Calculated properties

[HSE06] diamond cubic Si, Ir in an interstitial position, charge 0, spin 1/2, about Cs symmetry, nucleus: Si with 4 Si at 2.33 to 2.53 Å and 1 Ir at 2.38 Å, 4.69 Å from the atom with the most spin: net spin on the atom (in its Voronoi cell) = 0.135 electrons, net s spin on the atom (in its PAW sphere) = 0.003 electrons, net p spin on the atom (in its PAW sphere) = 0.050 electrons, net d spin on the atom (in its PAW sphere) = 0.001 electrons
[DD-PBE0 on HSE06 geometries] 3C-SiC [F-43m], O on C's site next to a vacancy of Si, 3C polytype, charge -1, spin 1/2, about Cs symmetry, nucleus: Si with 4 C at 1.83 to 1.91 Å, 1.83 Å from the atom with the most spin, mean of 2 alike: net spin on the atom (in its Voronoi cell) = 0.011 electrons
[HSE06] monoclinic HfO₂, complex formed by a Sn-for-Hf substitution and an O vacancy defect, charge +1, spin 1/2, on the O site with 3 Hf at a mean 2.08 Å, about C1 symmetry, nucleus: Sn with 6 O at 2.07 to 2.33 Å, part of the defect and with the most spin (remark: this charge is never the stable one): net spin on the atom (in its Voronoi cell) = 0.409 electrons, net s spin on the atom (in its PAW sphere) = 0.243 electrons, net p spin on the atom (in its PAW sphere) = 0.079 electrons, net d spin on the atom (in its PAW sphere) = 0.020 electrons, net f spin on the atom (in its PAW sphere) = 0.002 electrons